First-principles data

Li₂GeMoO₆ [R-3] (P = 8 GPa) was studied in HSE06@PBE, where its calculated smallest direct gap equals 4.413 eV.
filled skutterudite LaFe4As12 [Im-3] was studied in DFT-PBE (remark: doubtful), where its density of states within about 0.4 eV of the Fermi level equals 0.342 states/eV per atom and its spin polarisation near the Fermi level equals -24.32 %.
Within GLLB-SC, Li₉P₂N [R-3m] is found to have a hole mass (harmonic mean over directions) of 1.071 m_e.
Ni4AlAs3 [P-6m2] (-1% uniaxial strain along [0001]) was studied in DFT-PBEsol, where its volume equals 13.7 Å³/atom.
Mo2SeTe3 [Pm] (+1% biaxial strain in the (001) plane) was studied in r2SCAN+D3(BJ), where its volume equals 24.6 Å³/atom.
SiGe [Iba2] was studied in GFN1-xTB (tight binding), where its volume equals 21.3 Å³/atom.
Within HSE06@PBE, Zn₂SSe [P3m1] (+4.5% biaxial strain parallel to (0001)) is found to have a calculated band gap of 2.35 eV.
Within DFT-PBE, cubic BaTiO₃ (+2% biaxial strain parallel to (001)) (remark: doubtful) is found to have a hole mass (harmonic mean over directions) of 1.218 m_e.
Within DFT-PBE, Li₂GaAlGe₂ [Ima2] is found to have a volume of 18.3 Å³/atom.
Hf₂ZrTiO₈ [Amm2] was studied in DFT-PBE (remark: doubtful), where its hole mass (harmonic mean over directions) equals 1.634 m_e.
AlBN2 [Pmc21] (+3% uniaxial strain along [100]) was studied in DFT-PBEsol, where its calculated band gap equals 4.29 eV.
Na₂SnWO₆ [R-3] was studied in DFT-r2SCAN (remark: doubtful: it includes the strain energy of another functional's geometry), where its energy of formation equals -2.15 eV/atom.